First-principles data

Task: estimate the r2SCAN result for HgNaF3 in P213, #198.
Answer: average self-force constant of Na 61 N/m, average self-force constant of Hg 150 N/m and average self-force constant of F 68 N/m

Task: estimate the r2SCAN+rVV10 result for Bi2MgCaSr in Cmc21, #36.
Answer: vibrational contribution to the free energy at 50 K 21 meV/atom, vibrational contribution to the free energy at 100 K 14 meV/atom, vibrational contribution to the free energy at 200 K -14 meV/atom, vibrational contribution to the free energy at 298 K -53 meV/atom, vibrational contribution to the free energy at 600 K -217 meV/atom and vibrational contribution to the free energy at 1000 K -495 meV/atom

Task: estimate the HSE06 + spin-orbit coupling result for conduction electrons in Al2Ba2O5 in Imma, #74.
Answer: 600 K Seebeck coefficient when doped to 1e+18 carriers per cubic centimeter -485 μV/K, 600 K Seebeck coefficient when doped to 1e+19 carriers per cubic centimeter -290 μV/K and 600 K Seebeck coefficient when doped to 1e+20 carriers per cubic centimeter -119 μV/K

Task: estimate the r2SCAN result for Sr3O2(SO4) in Cmc21.
Answer: average self-force constant of Sr 139 N/m, average self-force constant of S 1190 N/m and average self-force constant of O 271 N/m